Computed values

At the rev-vdW-DF2 level, the reaction Ru(acac)(CO)2* → Ru(acac)(CO)* + CO* on Ru(0001) (acac: acetylacetonate) (remark: this method puts whole depositions too far uphill) shows a reaction energy with each species adsorbed separately of 0.14 eV. At the r²SCAN+rVV10//rev-vdW-DF2 level, the dissociation of adsorbed HN(CH3)2 into adsorbed N(CH3)2 and H on Mo(111) (remark: not checked against measurements) shows a reaction energy with each species adsorbed separately of -0.76 eV.